Simulation summary

r2SCAN+U predicts that SrCrF5 (P212121) has a number of 3d electrons per chromium atom in filled states of 3.9, a chromium 3d band centre (filled states only, valence band top at zero) of -2.05 eV, a number of 2p electrons per fluorine atom in filled states of 5.7 and a fluorine 2p band centre (filled states only, valence band top at zero) of -3.59 eV.
r2SCAN+rVV10 gives Rb2CeY2S6 (C2/m) a number of 4p electrons per rubidium atom in filled states of 6.0, a rubidium 4p band centre (filled states only, valence band top at zero) of -9.76 eV, a number of 5d electrons per cerium atom in filled states of 2.1, a number of 4f electrons per cerium atom in filled states of 1.0, a cerium 4f band centre (filled states only, valence band top at zero) of -0.47 eV and a number of 4d electrons per yttrium atom in filled states of 1.7.
r2SCAN+U+rVV10 predicts that KPbMnCl5 (C2/c) has a number of 3p electrons per potassium atom in filled states of 6.0, a potassium 3p band centre (filled states only, valence band top at zero) of -12.09 eV, a number of 6s electrons per lead atom in filled states of 2.0, a lead 6s band centre (filled states only, valence band top at zero) of -5.91 eV, a number of 6p electrons per lead atom in filled states of 1.2 and a number of 3d electrons per manganese atom in filled states of 5.2.
r2SCAN meta-GGA gives Au2Zn3 (P-3m1) a number of 5d electrons per gold atom in filled states of 9.8, an occupied Au 5d band centre relative to EF of -5.11 eV, a number of 3d electrons per zinc atom in filled states of 10 and an occupied Zn 3d band centre relative to EF of -7.46 eV.
r2SCAN meta-GGA gives MnCoAs (Pnma) a number of 4p electrons per arsenic atom in filled states of 4.0 and an occupied As 4p band centre relative to EF of -5.04 eV.
r2SCAN meta-GGA gives Sc4In2O9 (P-3c1) a number of 2p electrons per oxygen atom in filled states of 5.0 and an oxygen 2p band centre (filled states only, valence band top at zero) of -1.65 eV.
r2SCAN+rVV10 gives C4H16Br6N2Sn (Pnnm) a number of 2p electrons per nitrogen atom in filled states of 3.5, a nitrogen 2p band centre (filled states only, valence band top at zero) of -7.55 eV, a number of 1s electrons per hydrogen atom in filled states of 0.6, a hydrogen 1s band centre (filled states only, valence band top at zero) of -5.66 eV, a number of 5s electrons per tin atom in filled states of 1.2 and a tin 5s band centre (filled states only, valence band top at zero) of -7.47 eV.
r2SCAN meta-GGA predicts that PuRh3B2 (P6/mmm) has a number of 2p electrons per boron atom in filled states of 2.3 and an occupied B 2p band centre relative to EF of -4.64 eV.